Computed values

We ran DFT-HSE06 on the yttrium manganese iridium arsenide Y2MnIr4As3 (No. 115) (remark: not the ground state) and found that its calculated E_gap is 0.00 eV.
When CH3SiNO (No. 62) (at 4 GPa) is calculated with rVV10, the calculated E_gap is 5.17 eV.
When MgSnO3 (phase not stated) is measured, the optical gap is 3.38 eV (film, direct allowed, spray-deposited from 1:1 Mg:Sn solution, annealed at 500 C, Tauc plot). When the magnesium tin oxide MgSnO3 (No. 63) is calculated with DFT-HSE06, the calculated E_gap is 3.72 eV.
Measurements on unstrained Ni3Si (Pm-3m) find a band gap of 0 eV (metallic, no gap). We ran MS-PBEl on Ni3Si (Pm-3m) (+1% biaxial strain in the (110) plane) and found that its calculated E_gap is 0.00 eV.
When unstrained As2S2Se (amorphous) is measured, the optical gap is 1.79 eV (298 K, photon energy where absorption coefficient is about 8 cm-1, optical transmission). We ran HSE06+D3(BJ) on As2S2Se (No. 160) (constrained to the Sb2S2Se lattice) and found that its calculated E_gap is 0.64 eV.
When BaCaAg2As2 (P-3m1) (-0.75% uniaxial strain along [11-20]) is calculated with DFT-HSE06, the calculated E_gap is 0.52 eV.
When BeHg4S5 (R3m) is calculated with DFT-HSE06, the calculated E_gap is 0.83 eV.
When AlBiSiS (No. 156) is calculated with PBEsol+D3 (remark: doubtful: the gap is so narrow that the bands may be crossed or inverted), the calculated E_gap is 0.14 eV.
When C17H10FN3O2 (P-1) (at 1.5 GPa) is calculated with DFT (LDA), the calculated E_gap is 2.09 eV.
We ran DFT (LDA) on the titanium silver boride TiAgB (No. 164) and found that its calculated E_gap is 0.00 eV.
We ran DFT-PBEsol on the barium calcium manganese phosphide BaCaMn4P4 (No. 6) (remark: doubtful) and found that its calculated E_gap is 0.00 eV.
When C4H5BrN2O (No. 2) is calculated with r2SCANh, the calculated E_gap is 4.96 eV.